- ScInN2 [R-3m], neutral N vacancy (next to 3 In and 3 Sc), 32-atom cell, from the pure elements: r2SCAN defect formation enthalpy ΔH<sub>f</sub> 2.90 eV
- Ag<sub>2</sub>Cu<sub>3</sub>Se<sub>4</sub> [No. 215], neutral Cu-on-Ag antisite (Cu<sub>Ag</sub>) (site 2 of 2), 36-atom supercell, elemental reference states: PBE (remark: doubtful: it includes the strain energy of another functional's geometry) defect formation enthalpy ΔH<sub>f</sub> -0.99 eV
- fcc iridium, neutral Ir self-interstitial (Ir<sub>i</sub>), 27-atom supercell, elemental reference states: MEAM (force field) defect formation enthalpy ΔH<sub>f</sub> 18.35 eV
- SiGe [Imm2], neutral Si vacancy, under -1% of biaxial strain in the (001) plane ({100} on the underlying tetragonal axes), 32-atom cell, Si-rich: LDA defect formation enthalpy ΔH<sub>f</sub> 2.62 eV
- Ag<sub>6</sub>InSn [No. 123], neutral missing Ag atom (v<sub>Ag</sub>) (site 1 of 2), 32-atom supercell, elemental reference states: SevenNet-l3i5 (machine-learned potential) defect formation enthalpy ΔH<sub>f</sub> 0.35 eV
- Sr2RuNbO6 [I4/m], neutral Sr vacancy, 30-atom cell, from the pure elements: PBEsol defect formation enthalpy ΔH<sub>f</sub> 4.94 eV
- Ti<sub>4</sub>InAlC<sub>2</sub> [No. 187], neutral Ti-on-In antisite (Ti<sub>In</sub>), referenced to the elemental phases, 32 atoms per supercell, biaxial ε<sub>∥</sub> = -1.5% in (0001): LDA (remark: doubtful: it includes the strain energy of another functional's geometry) defect formation enthalpy ΔH<sub>f</sub> 1.19 eV
- ordered Ge<sub>1.5</sub>Si<sub>1.5</sub>N<sub>4</sub> [No. 6], neutral missing Si atom (v<sub>Si</sub>) (site 3 of 3), 28-atom supercell, elemental reference states: PET-OMat-S (machine-learned potential) defect formation enthalpy ΔH<sub>f</sub> 10.93 eV
- GeBiSbTe4 [R3m], neutral V_Sb, 28-atom simulation cell, with respect to the elemental phases: rVV10 defect formation enthalpy ΔH<sub>f</sub> 1.36 eV
- TiSn<sub>3</sub>Se<sub>8</sub> [No. 164], neutral Cu in an interstitial position (Cu<sub>i</sub>), 36-atom supercell, elemental reference states: PBE+D3(BJ) defect formation enthalpy ΔH<sub>f</sub> 0.46 eV
- GeSb<sub>2</sub>Se<sub>4</sub> [No. 160], neutral missing Se atom (v<sub>Se</sub>) (next to 6 Sb), 28-atom supercell, elemental reference states: vdW-DF (remark: doubtful: it includes the strain energy of another functional's geometry) defect formation enthalpy ΔH<sub>f</sub> 1.27 eV
- ordered PbS<sub>0.5</sub>Se<sub>0.5</sub> [No. 166], neutral Se-on-S antisite (Se<sub>S</sub>), 28-atom supercell, elemental reference states: PBEsol defect formation enthalpy ΔH<sub>f</sub> 0.07 eV